First-principles data

We ran PBEsol on hexagonal delafossite YCuO₂ (remark: doubtful) and found that its lattice thermal conductivity κL along c at 300 K is 19.32 W/(m K).
When Ga1 In1 N2 [No. 156] is calculated with PBEsol (remark: doubtful), the lattice thermal conductivity κL along c at 300 K is 68.25 W/(m K).